Calculated properties

crystal & case & theory & remark & energy difference from the wurtzite phase, E − E$_{wurtzite}$ [meV per formula unit] \\
\hline
layered hexagonal (held flat) ZnO with Ge on 2.08% of the cation sites and compensating vacancies on 2.08% of the cation sites & stress-free, one quasi-random Zn46GeO48 cell & HSE06 on r2SCAN+rVV10 geometries & not checked against measurements & 115.6 \\
Ga-doped layered hexagonal Zn$_{0.67}$Mg$_{0.33}$O with charge-compensating cation vacancies (Ga on 8.33%, vacancies on 4.17% of cation sites), layers held flat & unstressed, disorder represented by a single Zn$_{26}$Mg$_{16}$Ga$_4$O$_{48}$ quasirandom cell & HSE06 on r2SCAN+rVV10 geometries & not checked against measurements & 28.0 \\
sphalerite-structure AlN:(Mg,Hf) with 12.5 at.% Mg and 12.5 at.% Hf relative to all cations & unstressed, disorder represented by a single Al$_{36}$Mg$_6$Hf$_6$N$_{48}$ quasirandom cell & GGA-PBEsol & not checked against measurements & 34.1 \\
zincblende ZnS with 16.7% Cd cation substitution & unstressed, disorder represented by a single Zn$_{40}$Cd$_8$S$_{48}$ quasirandom cell & r2SCAN+rVV10 & not checked against measurements & -4.3 \\